DFT results

## BFO (space group No. 160), at a pressure of 2.5 GPa
DFT (r2SCAN) results
remark: doubtful
largest local magnetic moment (spin contribution): 3.685 Bohr magnetons
experimental value: BiFeO3 (R3c) at ambient pressure: ordered moment = 3.75 μB (for Fe)

## CoCuSn₈ (space group No. 21)
optB86b-vdW results
cell volume per atom: 23.1 Å^3/atom